First-principles data

At the LAK level, interstitial O in a stack of monoclinic ZrO2(010) between TiN(001) electrodes with 5.5 more O per nm² (4.3 Å from the electrode's outer plane at interface 1, in the monoclinic ZrO2, 9.2×10¹³ per cm²) (remark: one site in one model; the defect moves or rebonds away from this site) shows a number of Bader electrons that the electrode gains from the defect of -0.99 and a Bader charge of the O atom of -1.35 e.
At the LAK level, substitutional Cl at the O site in orthorhombic Hf0.5Zr0.5O2 between TiN(111) electrodes with an excess of 5.6 O per nm² (distance to the outermost electrode plane 1.6 Å, interface 2, neighbours: 3 Ti, 1 Zr, sheet density 6.3×10¹³ cm⁻²) (remark: one site in one model) shows a number of Bader electrons that the electrode gains from the defect of 0.49 and a Bader charge of the Cl atom of -0.84 e.
At the LAK level, an O vacancy in a stack of amorphous Al2O3 between W(110) electrodes (1.3 Å from the electrode's outer plane at interface 2, at a site bonded to 1 Al + 3 W, 8.8×10¹³ per cm²) (remark: one site in one model; unstable Bader basins) shows a number of Bader electrons that the electrode gains from the defect of 1.03.
According to DFT-HSE06, substitutional N_O in the a-SiO2-based stack between Mo(110) electrodes, O excess 1.8 nm⁻² (distance to the outermost electrode plane 1.5 Å, interface 1, neighbours: 2 Mo, 1 Si, sheet density 8.9×10¹³ cm⁻²) (remark: one site in one model) has a number of Bader electrons that the electrode gains from the defect of -0.35 and a Bader charge of the N atom of -1.83 e.